Calculated properties

Tricarbonyl(1,3-cyclohexadiene)ruthenium adsorbed on a full inhibitor layer of acetylacetone (enol) (bound by Hacac → C5H7O2* + ½ H2; 3.4 per nm²) on bare TiN(100) slab (1.78 nm² supercell) was studied in optB88-vdW//r2SCAN+rVV10 (remark: not checked against measurements; its electronic state is in doubt), where its E_ads of the molecule (negative = bound) equals -0.68 eV. Within ωB97M-V//r2SCAN+rVV10, H2O adsorbed on a full inhibitor layer of 3-hexyne (bound by hexyne + H* → C6H11*; 2.5 per nm²) on amorphous HfO2 with 6.7 OH per nm² (1.19 nm² cell) (remark: r2SCAN+rVV10 missed its lab check on layers' densities and losses; one patch of a glass that a learned potential made) is found to have an E_ads of the molecule (negative = bound) of -1.02 eV. Bis(tert-butylimido)bis(dimethylamido)molybdenum adsorbed on a full inhibitor layer of butylphosphonic acid (bound by BuPO3H2 + OH* → PC4H10O3* + H2O; 5.4 per nm²) on amorphous Al2O3 with 7.2 OH per 100 Å² of surface (1.11 nm² supercell) was studied in ωB97M-V//r2SCAN+rVV10 (remark: not checked against measurements; crowded by its periodic images; one patch of a glass that a learned potential made; the reference layer relaxed to a lower form; the slab has a lower form), where its E_ads of the molecule (negative = bound) equals -0.91 eV. Bis(ethylcyclopentadienyl)ruthenium adsorbed on a full inhibitor layer of (dimethylamino)trimethylsilane (bound by SiMe3(NMe2) → SiC5H14N* + ½ H2; 2.0 per nm²), less one molecule per cell, on bare W(110) (1.48 nm² cell) was studied in r2SCAN+rVV10 (remark: not checked against measurements), where its E_ads of the molecule (negative = bound) equals -1.39 eV.